DFT results

* the gas-phase ion-pair formation e⁻ + WSF → WF⁺ + S⁻ + e⁻: CCSD(T)//ωB97X-D3(BJ) (remark: not checked against measurements) thermodynamic threshold energy at 0 K 11.67 eV
* W(NH2) + F⁺ + 2e⁻ channel in the electron ionization of gas-phase WF(NH2): CCSD(T)//ωB97X-D3(BJ) (remark: not checked against measurements; a ground state's spin is unsure) thermodynamic threshold energy at 0 K 23.30 eV
* the gas-phase dissociative electron attachment e⁻ + n-C5H12 → nPr + C2H5⁻, parent molecule: pentane: CCSD(T)//ωB97X-D3(BJ) (remark: not checked against measurements) thermodynamic threshold energy at 0 K 3.95 eV
* the gas-phase dissociative electron attachment e⁻ + NEtMe2 → (CH3)2NCHCH3⁻ + H, parent molecule: ethyldimethylamine: PBE0-D3(BJ)//ωB97X-D3(BJ) (remark: not checked against measurements) thermodynamic threshold energy at 0 K 4.16 eV
* gas-phase dissociative electron attachment e⁻ + Nb(OMe) → Nb⁻ + OCH3: B2GP-PLYP-D3(BJ)//ωB97X-D3(BJ) (remark: not checked against measurements; an atom's spin-orbit lowering may be too small) thermodynamic threshold energy at 0 K 3.64 eV
* gas-phase dissociative electron attachment e⁻ + AsH(NMe2) → As(NMe2) + H⁻: ωB97M-V//ωB97X-D3(BJ) (remark: not checked against measurements; a ground state's spin is unsure) thermodynamic threshold energy at 0 K 2.16 eV
* the gas-phase dissociative electron attachment e⁻ + IrCp(CO)(SMe2) → IrCp(SMe2)⁻ + CO: ωB97M-V//ωB97X-D3(BJ) (remark: not checked against measurements) thermodynamic threshold energy at 0 K 2.23 eV
* gas-phase dissociative electron attachment e⁻ + BF3(NHMe2) → BF2(NHMe2)⁻ (as loosely held pieces) + F: B2GP-PLYP-D3(BJ)//ωB97X-D3(BJ) (remark: not checked against measurements) thermodynamic threshold energy at 0 K 6.97 eV